Relaxed structures from a DFT study of interstitial H in amorphous In-Hf oxide (In:Hf = 5:1)

They can include metastable forms and reference structures, such as a clean host or a free molecule. Learned potentials proposed many of the starting structures, and made any amorphous part.

A periodic cell (HHf10In50O95, charge +1), relaxed in r2SCAN:
156
Lattice="12.7366 0 0 0 12.7366 0 0 0 12.7366" pbc="T T T"
O 4.844 11.109 0.144
In 8.976 0.438 0.158
O 1.901 2.011 0.269
O 5.789 4.237 0.314
O 0.509 11.503 0.433
In 4.706 8.564 0.488
In 9.979 3.979 0.618
In 7.106 5.951 0.748
In 3.489 5.016 0.864
O 11.339 6.014 0.873
O 5 6.593 0.935
O 8.924 7.116 0.851
In 8.49 9.169 0.874
O 2.855 9.373 0.859
O 10.144 11.716 1.014
In 6.761 2.695 1.242
O 5.161 1.161 1.345
O 1.298 4.609 1.289
In 1.336 7.993 1.431
In 0.22 2.733 1.498
Hf 6.097 12.138 1.464
O 8.265 4.371 1.741
O 7.694 0.773 1.917
O 2.811 12.034 1.932
In 3.137 1.443 1.951
O 10.933 2.757 2.07
O 7.628 10.699 2.137
O 10.088 9.109 2.317
O 3.555 3.517 2.357
O 2.823 6.645 2.474
In 0.646 11.784 2.518
O 0.94 1.114 2.639
In 10.652 7.086 2.665
O 5.043 8.95 2.685
O 6.906 6.274 2.945
O 1.306 9.727 2.945
In 3.39 10.258 2.916
Hf 9.61 11.036 2.897
O 0.093 7.198 3.031
In 1.354 5.378 3.332
In 4.938 6.91 3.257
O 5.34 11.57 3.296
O 6.599 3.138 3.392
O 11.624 10.985 3.532
O 0.393 3.51 3.65
O 9.988 5.483 3.822
In 7.995 1.4 3.925
Hf 7.992 4.811 3.862
O 9.555 12.719 4.045
In 4.654 3.276 4.117
In 11.059 3.294 4.118
In 6.48 9.897 4.107
O 3.462 1.435 4.207
In 12.64 9.102 4.313
O 9.04 3.056 4.446
O 4.492 5.369 4.526
O 8.497 10.132 4.482
In 1.226 1.703 4.66
O 10.949 8.041 4.81
O 0.803 12.312 4.94
O 3.332 10.554 4.987
In 4.623 12.466 5.13
O 6.492 0.808 5.236
O 5.771 8.102 5.189
In 11.331 12.429 5.183
O 1.825 5.019 5.331
O 11.86 1.659 5.476
O 8.683 7.234 5.569
O 7.269 4.94 5.778
Hf 9.468 9.12 5.872
O 11.279 4.309 5.995
In 10.487 6.233 5.996
O 5.779 10.838 6.123
O 4.513 3.445 6.276
Hf 3.536 5.49 6.292
O 3.078 7.435 6.325
O 0.531 9.499 6.274
O 10.685 10.783 6.27
In 4.304 9.159 6.35
In 1.872 11.321 6.44
In 6.937 6.937 6.608
O 1.496 2.327 6.715
O 3.404 0.027 6.832
In 0.585 4.417 6.926
In 7.254 0.743 7.127
O 12.703 6.444 7.222
O 8.184 2.56 7.293
In 6.435 3.748 7.336
O 7.972 9.239 7.261
In 3.498 2.022 7.397
O 5.33 5.712 7.483
In 10.105 3.251 7.566
In 1.46 7.99 7.553
O 10.409 8.185 7.565
In 12.663 1.315 7.743
O 2.733 9.864 7.717
In 11.87 10.14 7.877
O 10.624 0.994 7.968
O 2.465 4.88 7.97
O 5.593 1.612 8.088
O 9.925 5.441 8.13
In 6.504 10.547 8.106
O 0.475 11.96 8.081
O 12.123 3.341 8.311
O 5.228 8.807 8.319
H 5.062 5.781 8.492
O 7.871 12.117 8.456
O 7.609 6.947 8.697
In 11.499 6.821 8.876
Hf 8.923 8.745 9.024
O 10.112 10.314 9.041
O 12.714 8.672 9.077
In 9.954 12.309 9.324
O 7.114 4.059 9.446
O 3.364 2.235 9.48
O 2.371 7.564 9.512
In 3.554 9.555 9.562
O 9.708 3.402 9.786
O 5.171 11.404 9.793
Hf 8.685 5.413 9.904
O 4.723 5.81 9.871
In 4.792 0.739 9.95
In 2.649 5.504 9.99
O 7.35 9.568 10
O 0.492 1.517 10.051
In 6.019 7.485 10.051
O 9.743 7.292 10.163
In 0.897 12.123 10.241
In 11.757 3.096 10.348
In 8.029 2.279 10.475
O 1.023 4.156 10.637
O 11.687 11.685 10.671
O 9.243 0.658 10.847
O 1.944 10.259 10.811
O 12.155 6.578 10.864
O 6.013 2.028 11.035
In 5.53 4.187 10.988
In 0.947 8.274 10.983
O 2.772 0.185 11.093
Hf 2.134 2.406 11.08
O 4.772 8.876 11.093
O 7.112 6.1 11.276
Hf 6.25 10.562 11.417
O 3.416 4.101 11.595
O 9.67 5.291 11.664
O 9.897 9.228 12.049
Hf 10.479 7.218 12.136
O 1.879 6.793 12.322
O 11.839 3.411 12.373
In 0.288 5.316 12.364
O 7.266 11.943 12.406
In 11.497 10.584 12.45
O 8.484 2.489 12.591
In 2.628 11.336 12.639
O 12.435 8.597 12.704
O 6.7 9.003 12.666

A periodic cell (HHf10In50O95, charge +1), relaxed in HSE06:
156
Lattice="12.7366 0 0 0 12.7366 0 0 0 12.7366" pbc="T T T"
In 8.949 0.402 0.15
O 4.825 11.107 0.148
O 1.904 2.034 0.283
O 5.837 4.229 0.291
In 4.704 8.555 0.494
O 0.506 11.475 0.455
In 9.986 3.981 0.617
In 7.102 5.942 0.739
O 8.887 7.123 0.825
In 3.466 5.01 0.86
O 11.323 6.033 0.877
O 4.983 6.58 0.92
In 8.475 9.165 0.865
O 2.864 9.362 0.878
O 10.134 11.71 1.014
In 6.76 2.684 1.243
O 5.16 1.147 1.339
O 1.286 4.62 1.298
In 1.332 7.998 1.432
In 0.24 2.746 1.511
Hf 6.088 12.122 1.468
O 8.273 4.371 1.728
O 7.68 0.767 1.915
In 3.144 1.432 1.947
O 2.81 12.021 1.941
O 10.974 2.813 2.076
O 7.637 10.694 2.129
O 3.584 3.504 2.322
O 10.071 9.084 2.316
O 2.815 6.629 2.47
In 0.656 11.777 2.517
O 0.942 1.107 2.64
In 10.665 7.088 2.676
O 5.03 8.929 2.709
O 6.881 6.244 2.932
In 3.388 10.249 2.93
Hf 9.603 11.011 2.893
O 0.095 7.203 3.029
O 1.309 9.72 2.959
In 4.927 6.888 3.238
In 1.342 5.39 3.337
O 5.344 11.546 3.308
O 6.591 3.119 3.383
O 11.633 10.977 3.517
O 0.413 3.508 3.674
Hf 7.992 4.785 3.833
O 9.971 5.506 3.829
In 8.002 1.376 3.913
O 9.555 12.694 4.038
In 4.647 3.28 4.097
In 11.074 3.28 4.132
In 6.467 9.881 4.136
O 3.47 1.439 4.191
In 12.643 9.11 4.323
O 9.048 3.039 4.381
O 4.465 5.364 4.513
O 8.486 10.101 4.474
In 1.227 1.684 4.658
O 10.964 8.04 4.827
O 3.335 10.543 4.997
O 0.807 12.304 4.953
In 4.64 12.46 5.128
O 6.526 0.769 5.233
O 5.773 8.097 5.218
In 11.341 12.415 5.154
O 1.802 5.069 5.339
O 11.857 1.638 5.457
O 8.696 7.247 5.612
O 7.266 4.939 5.755
Hf 9.476 9.128 5.884
O 11.267 4.312 5.998
In 10.476 6.228 5.99
O 5.765 10.822 6.13
O 4.507 3.441 6.257
Hf 3.532 5.481 6.289
O 0.539 9.498 6.277
O 10.708 10.786 6.258
O 3.091 7.427 6.377
In 4.301 9.155 6.367
In 1.885 11.322 6.447
In 6.941 6.916 6.594
O 1.488 2.318 6.705
O 3.411 0.043 6.801
In 0.582 4.423 6.921
In 7.284 0.773 7.119
O 8.207 2.587 7.248
In 6.446 3.747 7.318
O 12.711 6.437 7.257
O 7.994 9.284 7.275
In 3.493 2.028 7.382
O 5.341 5.691 7.475
In 10.113 3.267 7.601
In 1.452 7.989 7.558
O 10.414 8.207 7.579
In 12.666 1.317 7.749
O 2.729 9.863 7.726
In 11.878 10.144 7.871
O 10.64 1.021 8.013
O 2.475 4.841 7.962
O 5.615 1.654 8.051
O 9.93 5.452 8.137
In 6.505 10.563 8.106
O 0.479 11.967 8.092
O 12.137 3.349 8.305
O 5.218 8.838 8.341
O 7.876 12.124 8.412
H 5.073 5.768 8.474
O 7.602 6.976 8.685
In 11.49 6.841 8.879
Hf 8.924 8.777 9.027
O 10.132 10.339 9.041
O 12.717 8.679 9.073
In 9.954 12.324 9.332
O 7.14 4.067 9.438
O 3.364 2.168 9.469
O 2.35 7.54 9.525
In 3.522 9.52 9.57
O 9.735 3.409 9.803
O 5.193 11.456 9.793
In 4.863 0.774 9.907
Hf 8.68 5.439 9.901
O 4.724 5.812 9.852
In 2.658 5.482 9.965
In 6.01 7.495 10.032
O 7.346 9.588 10.005
O 0.493 1.531 10.055
O 9.733 7.309 10.162
In 11.794 3.121 10.344
In 0.885 12.125 10.253
In 8.06 2.317 10.516
O 1.049 4.159 10.649
O 11.682 11.715 10.703
O 9.159 0.621 10.839
O 1.936 10.24 10.815
O 12.135 6.573 10.863
O 6.036 2.066 11.006
In 5.55 4.217 10.981
In 0.926 8.264 10.987
O 2.705 0.171 11.132
Hf 2.147 2.38 11.088
O 4.767 8.879 11.09
O 7.092 6.116 11.257
Hf 6.22 10.565 11.414
O 3.436 4.1 11.585
O 9.644 5.298 11.67
Hf 10.461 7.22 12.141
O 9.893 9.234 12.062
O 1.838 6.809 12.349
O 11.842 3.438 12.365
In 0.279 5.326 12.369
O 7.238 11.934 12.418
In 11.493 10.585 12.456
O 8.512 2.463 12.618
In 2.613 11.318 12.648
O 12.429 8.609 12.696
O 6.677 9.018 12.679

A periodic cell (HHf10In50O95, charge +1), relaxed in r2SCAN:
156
Lattice="12.7366 0 0 0 12.7366 0 0 0 12.7366" pbc="T T T"
O 4.838 11.105 0.145
In 8.973 0.437 0.161
O 1.911 2.03 0.269
O 5.778 4.234 0.323
O 0.507 11.502 0.444
In 4.702 8.565 0.49
In 9.973 3.977 0.62
In 7.096 5.953 0.748
O 8.909 7.119 0.843
In 3.479 5.023 0.87
O 11.325 6.014 0.878
O 4.994 6.594 0.934
In 8.485 9.171 0.875
O 2.848 9.37 0.858
O 10.139 11.713 1.017
In 6.756 2.69 1.244
O 5.155 1.157 1.34
O 1.291 4.619 1.301
In 1.332 7.99 1.438
In 0.221 2.741 1.505
Hf 6.091 12.136 1.467
O 8.257 4.37 1.733
O 7.687 0.769 1.919
O 2.811 12.032 1.937
In 3.135 1.444 1.956
O 10.935 2.764 2.075
O 7.624 10.697 2.137
O 10.087 9.103 2.315
O 3.548 3.52 2.358
O 2.821 6.648 2.475
In 0.649 11.783 2.53
O 0.943 1.117 2.637
In 10.651 7.085 2.674
O 5.039 8.951 2.68
O 6.901 6.27 2.944
In 3.386 10.255 2.92
Hf 9.608 11.03 2.899
O 0.092 7.192 3.04
O 1.304 9.721 2.95
In 4.936 6.912 3.264
O 5.34 11.572 3.3
O 6.591 3.126 3.39
In 1.369 5.376 3.357
O 11.621 10.977 3.533
O 0.393 3.51 3.663
O 9.976 5.484 3.828
In 7.989 1.389 3.928
Hf 7.986 4.796 3.852
O 9.557 12.715 4.043
In 4.645 3.283 4.122
In 11.059 3.292 4.126
In 6.476 9.897 4.108
O 3.46 1.434 4.207
In 12.635 9.094 4.317
O 9.04 3.043 4.439
O 4.488 5.371 4.53
O 8.494 10.13 4.481
In 1.23 1.705 4.663
O 10.938 8.036 4.815
O 0.804 12.309 4.929
O 3.329 10.556 4.989
In 4.622 12.466 5.136
O 6.495 0.8 5.246
O 5.765 8.107 5.181
In 11.332 12.424 5.18
O 1.852 5.009 5.347
O 11.862 1.653 5.482
O 8.664 7.246 5.596
O 7.294 4.925 5.762
Hf 9.459 9.125 5.879
O 11.273 4.312 5.999
In 10.461 6.229 5.997
O 5.774 10.837 6.126
O 4.514 3.429 6.276
Hf 3.58 5.501 6.33
O 3.08 7.439 6.332
O 0.528 9.499 6.276
O 10.683 10.787 6.274
In 4.303 9.162 6.354
In 1.867 11.319 6.439
In 6.905 6.907 6.603
O 1.497 2.323 6.721
O 3.398 0.023 6.834
In 0.594 4.421 6.923
In 7.248 0.763 7.142
O 12.708 6.443 7.232
O 8.169 2.582 7.319
In 6.422 3.781 7.339
O 7.982 9.27 7.275
In 3.498 2.018 7.404
O 5.339 5.708 7.476
In 10.101 3.257 7.573
In 1.461 7.989 7.556
O 10.412 8.192 7.571
In 12.655 1.32 7.738
O 2.728 9.865 7.722
In 11.869 10.136 7.877
O 10.617 1.011 7.983
O 2.468 4.883 7.986
O 5.58 1.604 8.104
O 9.919 5.443 8.134
In 6.504 10.562 8.108
O 0.468 11.964 8.08
O 12.125 3.349 8.314
O 5.229 8.818 8.325
O 7.867 12.132 8.469
O 7.619 6.956 8.698
H 4.965 5.733 8.762
In 11.496 6.82 8.878
Hf 8.928 8.753 9.026
O 12.716 8.672 9.082
O 10.119 10.319 9.053
In 9.955 12.313 9.328
O 3.366 2.243 9.49
O 7.103 4.059 9.47
O 2.373 7.562 9.522
In 3.552 9.564 9.565
O 9.703 3.409 9.792
O 4.721 5.807 9.816
O 5.163 11.4 9.798
Hf 8.678 5.418 9.906
In 4.787 0.736 9.959
In 2.606 5.508 10.001
In 6.041 7.52 10.034
O 7.348 9.568 10.006
O 0.492 1.518 10.057
O 9.74 7.293 10.168
In 0.894 12.122 10.237
In 11.752 3.094 10.349
In 8.029 2.276 10.475
O 1.012 4.151 10.65
O 11.686 11.693 10.681
O 1.94 10.259 10.814
O 9.248 0.661 10.854
O 12.149 6.575 10.868
O 6.013 2.018 11.048
In 5.536 4.171 11.001
In 0.942 8.276 10.988
O 2.767 0.184 11.095
Hf 2.127 2.406 11.078
O 4.767 8.866 11.093
O 7.071 6.099 11.271
Hf 6.246 10.565 11.421
O 3.423 4.14 11.574
O 9.647 5.296 11.671
Hf 10.471 7.221 12.14
O 9.896 9.231 12.051
O 1.875 6.785 12.317
O 11.832 3.413 12.376
In 0.274 5.318 12.376
O 7.262 11.944 12.407
In 11.497 10.585 12.456
O 8.479 2.485 12.594
In 2.62 11.334 12.644
O 12.434 8.594 12.711
O 6.696 9.004 12.664

A periodic cell (HHf10In50O95, charge +1), relaxed in HSE06:
156
Lattice="12.7366 0 0 0 12.7366 0 0 0 12.7366" pbc="T T T"
O 4.82 11.107 0.148
In 8.948 0.4 0.155
O 1.914 2.052 0.283
O 5.826 4.224 0.301
In 4.699 8.556 0.495
O 0.503 11.474 0.468
In 9.98 3.978 0.617
In 7.089 5.943 0.739
O 8.868 7.125 0.811
In 3.453 5.022 0.864
O 11.309 6.034 0.883
O 4.975 6.58 0.916
In 8.47 9.167 0.864
O 2.856 9.36 0.875
O 10.131 11.706 1.017
In 6.756 2.678 1.245
O 5.156 1.144 1.337
O 1.277 4.628 1.311
In 1.328 7.995 1.44
In 0.241 2.752 1.518
Hf 6.084 12.12 1.472
O 8.265 4.37 1.718
O 7.676 0.761 1.917
O 2.809 12.02 1.944
In 3.143 1.433 1.95
O 10.976 2.82 2.081
O 7.633 10.691 2.131
O 3.577 3.508 2.321
O 10.066 9.076 2.316
O 2.813 6.633 2.474
In 0.657 11.775 2.53
O 0.943 1.11 2.638
In 10.666 7.087 2.686
O 5.026 8.931 2.701
O 6.874 6.239 2.928
In 3.384 10.246 2.933
Hf 9.602 11.004 2.896
O 0.094 7.198 3.04
O 1.307 9.714 2.966
In 4.926 6.893 3.248
O 5.344 11.548 3.312
O 6.584 3.108 3.381
In 1.359 5.387 3.365
O 11.63 10.966 3.521
O 0.414 3.507 3.687
Hf 7.985 4.771 3.821
O 9.957 5.51 3.835
In 7.998 1.366 3.917
O 9.56 12.691 4.034
In 4.639 3.287 4.098
In 11.075 3.276 4.139
In 6.465 9.881 4.135
O 3.468 1.437 4.189
In 12.639 9.098 4.329
O 9.05 3.026 4.372
O 4.463 5.366 4.516
O 8.484 10.103 4.475
In 1.233 1.685 4.66
O 10.952 8.034 4.834
O 0.808 12.302 4.942
O 3.333 10.545 4.998
In 4.639 12.461 5.132
O 6.531 0.761 5.244
O 5.764 8.103 5.205
In 11.341 12.41 5.152
O 1.831 5.059 5.357
O 11.859 1.632 5.469
O 8.672 7.263 5.64
O 7.298 4.922 5.736
Hf 9.468 9.134 5.893
O 11.26 4.316 6.001
In 10.44 6.219 5.987
O 5.76 10.822 6.133
O 4.507 3.423 6.252
Hf 3.582 5.491 6.328
O 0.537 9.497 6.28
O 10.706 10.79 6.265
O 3.093 7.432 6.384
In 4.3 9.157 6.369
In 1.881 11.321 6.445
In 6.904 6.882 6.586
O 1.489 2.314 6.709
O 3.405 0.041 6.801
In 0.593 4.428 6.918
In 7.276 0.795 7.134
O 8.191 2.61 7.273
In 6.431 3.782 7.317
O 12.724 6.434 7.275
O 8.006 9.32 7.29
In 3.492 2.025 7.387
O 5.354 5.688 7.458
In 10.109 3.273 7.606
In 1.455 7.988 7.562
O 10.416 8.213 7.586
In 12.656 1.322 7.739
O 2.724 9.865 7.731
In 11.878 10.141 7.873
O 10.632 1.035 8.024
O 2.483 4.838 7.978
O 5.601 1.648 8.066
O 9.923 5.453 8.14
In 6.505 10.578 8.106
O 0.472 11.972 8.088
O 12.139 3.355 8.306
O 5.22 8.851 8.345
O 7.867 12.143 8.431
O 7.615 6.985 8.687
H 4.966 5.726 8.775
In 11.488 6.84 8.88
Hf 8.931 8.784 9.03
O 12.72 8.679 9.079
O 10.139 10.346 9.053
In 9.954 12.329 9.336
O 3.362 2.173 9.478
O 7.127 4.065 9.465
O 2.351 7.535 9.537
In 3.522 9.533 9.573
O 9.73 3.415 9.806
O 4.722 5.817 9.799
O 5.181 11.451 9.798
In 4.857 0.771 9.914
Hf 8.672 5.442 9.902
In 2.609 5.481 9.975
In 6.042 7.539 10.018
O 7.342 9.584 10.012
O 0.49 1.532 10.062
O 9.731 7.309 10.168
In 0.882 12.125 10.248
In 11.786 3.117 10.345
In 8.06 2.312 10.518
O 1.036 4.151 10.664
O 11.683 11.72 10.712
O 9.17 0.626 10.848
O 1.932 10.241 10.818
O 12.13 6.571 10.868
O 6.035 2.051 11.02
In 5.558 4.199 10.995
In 0.923 8.265 10.993
O 2.697 0.171 11.134
Hf 2.137 2.376 11.084
O 4.761 8.87 11.089
O 7.05 6.113 11.252
Hf 6.215 10.57 11.419
O 3.446 4.144 11.558
O 9.623 5.302 11.674
Hf 10.451 7.222 12.144
O 9.892 9.237 12.065
O 1.835 6.799 12.349
O 11.832 3.439 12.367
In 0.263 5.327 12.383
O 7.235 11.935 12.419
In 11.494 10.586 12.461
O 8.507 2.459 12.621
O 12.43 8.607 12.703
O 6.671 9.021 12.678
In 2.603 11.317 12.653

A periodic cell (HHf10In50O95, charge -1), relaxed in r2SCAN:
156
Lattice="12.7366 0 0 0 12.7366 0 0 0 12.7366" pbc="T T T"
In 9.088 0.431 0.111
O 4.864 11.184 0.086
O 1.799 1.924 0.279
O 5.907 4.258 0.284
In 4.731 8.502 0.388
O 0.517 11.522 0.44
In 9.999 3.954 0.566
In 7.136 5.957 0.679
O 2.897 9.342 0.821
In 3.385 5.066 0.879
O 11.336 5.988 0.855
O 8.935 7.134 0.867
In 8.518 9.187 0.874
O 4.992 6.562 0.95
O 10.189 11.659 1.013
In 6.784 2.679 1.199
O 1.194 4.608 1.298
O 5.174 1.16 1.373
In 1.336 7.962 1.405
Hf 6.137 12.15 1.41
In 0.186 2.709 1.49
O 8.306 4.337 1.697
O 7.742 0.78 1.866
In 3.126 1.468 1.927
O 2.816 12.036 1.934
O 10.915 2.744 2.066
O 7.661 10.716 2.149
O 10.103 9.085 2.331
O 3.521 3.544 2.362
O 2.79 6.629 2.454
In 0.669 11.779 2.537
O 5.079 8.943 2.608
O 0.924 1.118 2.662
In 10.66 7.071 2.657
O 6.939 6.265 2.897
O 1.323 9.698 2.896
In 3.423 10.227 2.855
Hf 9.657 11.016 2.904
O 0.087 7.178 3.042
In 4.971 6.912 3.224
O 5.362 11.577 3.232
O 6.591 3.15 3.353
In 1.35 5.351 3.373
O 11.642 10.935 3.574
O 0.359 3.486 3.695
Hf 7.99 4.781 3.806
O 9.995 5.476 3.827
In 7.995 1.364 3.888
O 9.61 12.728 4.019
In 4.651 3.312 4.124
In 11.045 3.254 4.149
In 6.529 9.926 4.067
O 3.454 1.475 4.18
In 12.709 9.062 4.326
O 9.028 3.021 4.428
O 4.465 5.399 4.515
O 8.562 10.147 4.512
In 1.237 1.711 4.682
O 10.986 8.069 4.861
O 3.301 10.576 4.915
O 0.817 12.319 4.873
O 5.769 8.149 5.096
In 4.588 12.473 5.056
O 6.424 0.87 5.158
In 11.368 12.373 5.206
O 1.844 5.028 5.365
O 11.843 1.607 5.582
O 8.766 7.305 5.634
O 7.303 5.031 5.693
O 11.261 4.28 6.022
In 10.506 6.22 5.964
Hf 9.566 9.192 5.951
O 5.74 10.835 6.026
O 4.562 3.489 6.323
O 3.02 7.492 6.268
In 4.273 9.184 6.278
O 0.54 9.555 6.257
Hf 3.598 5.574 6.354
In 1.841 11.331 6.411
In 6.95 7.048 6.54
O 10.755 10.857 6.461
O 3.364 0.074 6.742
O 1.498 2.368 6.723
In 0.574 4.428 6.979
In 7.115 0.959 7.083
O 12.637 6.463 7.187
O 7.954 9.214 7.23
O 8.095 2.74 7.31
In 3.501 2.049 7.417
In 6.42 4.052 7.366
O 5.351 5.945 7.44
In 1.405 8.064 7.514
In 10.075 3.356 7.663
O 10.417 8.348 7.695
O 2.755 9.923 7.697
In 12.629 1.388 7.76
O 7.954 12.069 7.879
O 2.452 4.937 7.951
In 6.501 10.588 7.999
O 0.517 12.066 8.031
O 9.883 5.497 8.139
O 5.483 1.539 8.187
O 5.237 8.83 8.229
O 10.592 1.192 8.282
In 11.801 10.335 8.268
O 12.093 3.364 8.44
O 7.619 6.994 8.686
In 11.465 6.831 8.877
Hf 8.871 8.767 9.046
O 12.724 8.649 9.06
O 9.897 10.488 9.176
In 9.519 12.473 9.295
O 3.271 2.258 9.5
O 6.961 4.138 9.507
O 2.389 7.627 9.455
In 3.618 9.579 9.523
O 5.165 11.407 9.742
H 7.824 0.659 9.785
O 9.523 3.433 9.835
In 5.818 7.264 9.753
O 7.379 9.799 9.902
In 4.69 0.719 10.022
Hf 8.607 5.471 9.969
In 2.551 5.57 9.962
O 0.465 1.437 10.083
O 4.535 5.767 10.227
O 9.729 7.32 10.185
In 1.051 12.114 10.171
In 7.832 2.309 10.42
In 11.325 2.413 10.423
O 12.076 11.084 10.428
O 1.103 4.218 10.617
O 2.086 10.232 10.829
O 12.151 6.62 10.86
In 5.349 4.077 11.046
In 0.966 8.315 10.962
O 4.878 8.825 11.005
O 2.815 0.179 11.113
O 10.199 0.662 11.083
Hf 2.053 2.465 11.108
O 5.852 2.012 11.155
O 7.131 6.264 11.23
Hf 6.27 10.549 11.371
O 9.627 5.327 11.7
O 3.379 3.905 11.835
Hf 10.492 7.224 12.135
O 9.93 9.233 12.063
O 11.814 3.33 12.271
In 0.235 5.244 12.277
O 1.87 6.747 12.292
O 7.354 11.964 12.328
In 11.555 10.575 12.392
O 8.47 2.423 12.48
In 2.645 11.33 12.647
O 12.479 8.591 12.717
O 6.719 9.076 12.69

A periodic cell (HHf10In50O95, charge -1), relaxed in HSE06:
156
Lattice="12.7366 0 0 0 12.7366 0 0 0 12.7366" pbc="T T T"
In 9.074 0.399 0.1
O 4.857 11.193 0.096
O 5.998 4.236 0.229
O 1.805 1.939 0.284
In 4.735 8.48 0.403
O 0.524 11.511 0.455
In 10.006 3.943 0.557
In 7.146 5.942 0.671
O 11.329 6.002 0.845
O 2.915 9.333 0.831
In 3.336 5.07 0.88
O 4.977 6.533 0.94
O 8.913 7.138 0.857
In 8.511 9.182 0.866
O 10.188 11.652 1.01
In 6.794 2.668 1.211
O 1.169 4.613 1.303
O 5.187 1.151 1.374
In 1.337 7.97 1.399
Hf 6.142 12.139 1.419
In 0.204 2.711 1.498
O 8.327 4.327 1.693
O 7.744 0.77 1.876
In 3.14 1.461 1.915
O 2.825 12.025 1.934
O 10.952 2.783 2.067
O 7.673 10.704 2.15
O 3.551 3.531 2.324
O 10.089 9.066 2.334
O 2.769 6.614 2.447
In 0.685 11.776 2.536
In 10.661 7.069 2.645
O 5.067 8.919 2.63
O 0.936 1.113 2.661
O 6.924 6.234 2.879
O 1.329 9.695 2.894
In 3.427 10.219 2.862
Hf 9.657 10.997 2.903
O 0.077 7.186 3.03
In 4.973 6.89 3.208
O 5.377 11.556 3.245
O 6.588 3.136 3.353
In 1.32 5.366 3.376
O 11.651 10.927 3.564
O 0.375 3.48 3.714
Hf 7.998 4.761 3.784
O 9.981 5.508 3.829
In 8.009 1.34 3.892
O 9.618 12.705 4.023
In 4.647 3.315 4.1
In 6.53 9.919 4.095
O 3.469 1.48 4.16
In 11.063 3.226 4.16
In 12.71 9.059 4.312
O 9.043 3.005 4.382
O 4.445 5.392 4.494
O 8.564 10.13 4.517
In 1.252 1.691 4.676
O 11 8.073 4.887
O 3.319 10.567 4.916
O 0.82 12.313 4.872
O 5.78 8.155 5.116
In 4.6 12.466 5.055
O 6.457 0.832 5.164
In 11.381 12.353 5.194
O 1.818 5.074 5.362
O 11.844 1.583 5.572
O 7.325 5.042 5.673
O 8.786 7.322 5.695
In 10.501 6.213 5.945
O 11.242 4.281 6.019
Hf 9.585 9.204 5.973
O 5.731 10.829 6.045
O 0.589 9.54 6.213
O 4.569 3.48 6.309
Hf 3.594 5.569 6.341
O 3.034 7.489 6.308
In 4.274 9.181 6.292
In 1.845 11.323 6.405
In 6.956 7.045 6.535
O 10.789 10.865 6.484
O 3.342 0.09 6.693
O 1.493 2.367 6.704
In 0.569 4.434 6.97
In 7.101 0.98 7.095
O 12.638 6.461 7.214
O 7.972 9.255 7.248
O 8.095 2.753 7.289
In 6.434 4.069 7.337
In 3.493 2.049 7.402
O 5.363 5.931 7.397
In 1.396 8.075 7.507
In 12.624 1.392 7.746
In 10.074 3.371 7.689
O 10.421 8.386 7.729
O 2.759 9.93 7.703
O 2.454 4.917 7.932
O 7.912 12.098 7.916
In 6.493 10.591 8.011
O 0.52 12.078 8.041
O 5.447 1.504 8.17
O 9.887 5.503 8.152
O 5.23 8.84 8.249
O 10.599 1.204 8.304
In 11.786 10.363 8.323
O 12.102 3.357 8.417
O 7.605 7.016 8.683
In 11.454 6.855 8.875
O 12.73 8.669 9.053
Hf 8.862 8.791 9.055
O 9.884 10.522 9.205
In 9.494 12.5 9.291
O 3.24 2.231 9.485
O 6.968 4.145 9.495
O 2.366 7.621 9.459
In 3.606 9.57 9.527
H 7.818 0.701 9.78
O 9.527 3.432 9.844
In 5.823 7.28 9.775
O 5.151 11.414 9.753
In 2.56 5.573 9.919
O 7.364 9.805 9.917
In 4.674 0.721 10.012
Hf 8.598 5.485 9.964
O 0.457 1.446 10.106
O 4.54 5.76 10.182
O 9.715 7.329 10.184
In 1.054 12.129 10.177
In 7.828 2.334 10.448
In 11.313 2.389 10.428
O 12.098 11.087 10.451
O 1.134 4.245 10.626
O 2.089 10.227 10.833
O 12.135 6.63 10.854
In 5.345 4.088 11.037
In 0.957 8.314 10.96
O 4.864 8.823 11.016
O 2.803 0.171 11.121
O 10.185 0.651 11.083
O 5.834 2.028 11.11
Hf 2.054 2.476 11.109
O 7.127 6.29 11.223
Hf 6.24 10.551 11.377
O 9.603 5.327 11.704
O 3.395 3.909 11.845
Hf 10.474 7.217 12.131
O 9.939 9.23 12.083
O 11.81 3.342 12.253
In 0.226 5.254 12.269
O 1.841 6.755 12.314
O 7.339 11.959 12.335
In 11.566 10.57 12.404
O 8.478 2.393 12.494
O 12.497 8.608 12.711
O 6.699 9.091 12.71
In 2.643 11.312 12.652
